First-principles data

[HSE06@PBE] stolzite (WPbO4): computed minimum direct band gap = 4.527 eV [experiment: band gap = 3.9 eV (scheelite)]
[HSE06] SiCO4(110) surface (C222_1, orthorhombic), 4.5 Å slab: computed minimum direct band gap = 8.464 eV